Formula & Space group & Case & Theory & Remark & Result \\
\hline
Si–O bond cleavage in Si(OH)$_3$-OH by F⁻ in aqueous solution & - & 1 M etchant, no further explicit water, associative path & ωB97M-V/SMD//B3LYP-D4 & this method missed its lab check; with so few waters the barrier may be far off & gas-phase electronic part of the Gibbs energy barrier at 25 °C 45.5 kJ/mol; continuum solvation part of the Gibbs energy barrier at 25 °C 28.8 kJ/mol; zero-point part of the Gibbs energy barrier at 25 °C -9.5 kJ/mol; thermal enthalpy part of the Gibbs energy barrier at 25 °C 1.0 kJ/mol; entropic (-TΔS) part of the Gibbs energy barrier at 25 °C -3.7 kJ/mol \\
aqueous H$_3$PO$_4$ attack breaking the Si-O bond of Si(CF$_3$)(OH)$_2$-OSiH$_3$ (cluster model of a low-k dielectric film or a silane monolayer) & - & plus 3 explicit H2O, etchant conc. 1 M, proceeding associatively on a path other than the lowest found & LC-ωPBE-D3(BJ)/SMD//B3LYP-D4 & this method missed its lab check & Gibbs energy barrier at 25 °C (largest rise from the reactants or any minimum reached first) 46.0 kJ/mol \\
calcium fluoride (CaF$_2$) & Fm$\bar{3}$m, No. 225 & In diffusing interstitially, path: the lowest for long-range travel, charge +1 & r2SCAN & depends on the cell's size; a rival form or path lies close; not checked against measurements & migration barrier at a hydrostatic volume change of -1.5% 1.666 eV; migration barrier at a hydrostatic volume change of +1.5% 1.673 eV; migration barrier at -2% biaxial strain in the (001) plane in the most favourable orientation 1.614 eV; migration barrier at +2% biaxial strain in the (001) plane in the most favourable orientation 1.575 eV; migration barrier at -1% strain under uniaxial stress along [110] in the most favourable orientation 1.577 eV; migration barrier at +1% strain under uniaxial stress along [110] in the most favourable orientation 1.550 eV \\
m-HfO$_2$(001) on a-SiO$_2$ & - & O atom (bonded to 4 Hf at 2.09 to 2.26 Å; 2.1 Å from the defect's centre; 5.2 Å into the monoclinic HfO2 from the interface) at interstitial H (charge -1; 4.5 Å into the monoclinic HfO2 from the interface) in a stack & r²SCAN ΔSCF on HSE06 geometries & atoms' shifts narrowly missed their lab check; one small model of the interface & core-level O 1s binding-energy shift (relative to the mean line inside the monoclinic HfO2 without the defect) -0.29 eV \\
NH$_2$ + O → NH + OH reaction with all species adsorbed on Al/Ru-terminated RuAl(110) & - & - & RPBE//rev-vdW-DF2 & not checked against measurements & reaction energy (each species adsorbed separately) 0.15 eV \\
MoOCl$_4$* on CO-precovered Mo(110), 10.7 CO nm⁻² & - & A = 1.12 nm² & r²SCAN+rVV10//rev-vdW-DF2 & the same calculation in rev-vdW-DF2 missed its lab check on clean surfaces; a pose with a barely broken bond is lower; an adsorbed state may be short-lived; it may split as it lands & adsorption energy (negative if bound) -0.39 eV \\
4H-SiC(000-1), with one H on each top C atom, after replacing 3.1 H per nm² by Cl & - & 0.98 nm² cell & r²SCAN+rVV10 & on the hexagonally stacked one of this polytype's two terraces & mean Bader charge (added Cl bonded to 1 C) -0.32 e; mean Cl-C bond length (added Cl bonded to 1 C) 1.833 Å \\
dissociation of adsorbed CHCHCO into adsorbed CHCHC and O on Ir(100) & - & - & harmonic transition-state theory on rev-vdW-DF2 & this method missed its lab check on barriers & log10 of the forward rate constant in s⁻¹ (200 °C) 3.0; log10 of the forward rate constant in s⁻¹ (300 °C) 4.6; log10 of the forward rate constant in s⁻¹ (400 °C) 5.7; log10 of the backward rate constant in s⁻¹ (300 °C, per site at unit coverages) 6.2 \\
O vacancy with added NH near the interface of Al2O3 on Al0.25Ga0.75N(0001) & - & a-Al$_2$O$_3$/Al$_{0.25}$Ga$_{0.75}$N(0001) Ga-face, interface 1, 0.8 Å into the a-Al$_2$O$_3$ & r2SCAN & one site in one model; not checked against measurements & binding energy (positive if bound) relative to a free NH radical (charge +1 before and after) 4.09 eV; binding energy (positive if bound) relative to a free NH radical (charge 0 before and after) 6.00 eV; binding energy (positive if bound) relative to a free NH radical (Fermi level at the CBM of Al0.25Ga0.75N) 6.00 eV \\
amorphous InGaZnO$_4$ generated with a cooling rate of 3 K/ps & - & O atom (neighbours Ga at 1.84 Å (which has 4 O), Ga at 1.85 Å (4 O), Zn at 2.06 Å (5 O); H at 2.27 Å; 2.27 Å from the defect) at an O vacancy with one H 2.9 Å away (charge -1; as H on metal; the missing O was bonded to 3 In; the metals nearest to the vacant site are In at 1.9 Å, In at 1.9 Å, In at 2.0 Å, Zn at 2.9 Å and Ga at 3.5 Å) & LAK on r²SCAN geometries & such values missed their lab check; a learned potential made the glass; metals trap two of the electrons, and in HSE06 such forms are almost never as stable as charge +1; includes a lasting rearrangement of the glass & quadrupole coupling C_Q of ¹⁷O -3.45 MHz; field-gradient asymmetry η 0.67 \\
In interstitial near the amorphous Al$_2$O$_3$/amorphous InGaZn$_4$O$_7$ interface & - & 1.6 Å from interface 2 on the a-InGaZn$_4$O$_7$ side, q = +3: 5 O neighbours, q = +1: 4 O + 1 Zn neighbours & HSE06 & one site in one model; the defect moves or rebonds away from this site; its depth differs with its charge & net spin moment (charge state +3) 0.00 μB; length of the In atom's shortest bond, to O (charge state +3) 2.037 Å; intrinsic atomic orbital (IAO) charge of the In atom (charge state +3) 1.23 e \\
dissociation of adsorbed Al(C$_2$H$_5$) into adsorbed Al and adsorbed C$_2$H$_5$ on Al-terminated Ni$_2$Al$_3$(10$\bar{1}$1) & - & - & rev-vdW-DF2 & this method missed its lab check; the barrier may be too low, as DFT didn't follow the whole path & activation barrier from the adsorbed reactant 0.70 eV \\
wurtzite GaN & - & Ca–Mn complex (Ca$_{Ga}$–Mn$_{Ga}$), total magnetic moment 3 μB for q = 0 and 4 μB for q = -1 & HISS & such values missed their lab check & relaxation energy (charge 0, from the geometry of charge -1) 0.64 eV; Huang Rhys factor (charge 0, from the geometry of charge -1) 11; effective phonon energy (charge 0, along the 0/-1 configuration coordinate) 55 meV; relaxation energy (charge -1, from the geometry of charge 0) 0.79 eV; Huang Rhys factor (charge -1, from the geometry of charge 0) 13; effective phonon energy (charge -1, along the 0/-1 configuration coordinate) 55 meV \\
gaseous InMe2(iPr-amd) & - & name: (N,N'-diisopropylacetamidinato)dimethylindium & binary-encounter-Bethe (BEB) theory on G0W0 levels//ωB97X-D3(BJ) & not checked against measurements & electron energy at the peak of the ionization cross section 74 eV \\
platinum silicide (Pt$_2$Si) & I4/mmm, No. 139 & freestanding 0.41 nm thick membrane with (112) surface orientation, made, 2-layer slab & PBEsol + non-self-consistent spin-orbit coupling on rescaled r²SCAN geometries & - & density of states at the Fermi level 0.429 states/(eV atom) \\
interstitial O near the interface of amorphous HfO2 on amorphous In3GaZn2O8 & - & 1.4 Å into the amorphous HfO2 from interface 2, bonded to 2 Hf + 1 O at charge 0, bonded to 2 Hf + 1 Zn at charge -2 & HSE06 & one site in one model; one charge is only metastable; the defect moves or rebonds away from this site; not converged with the cell's size; this method missed its lab check; includes rebonding & mass-weighted displacement ΔQ between the charge states (0/-1) 23.6 amu^½ Å \\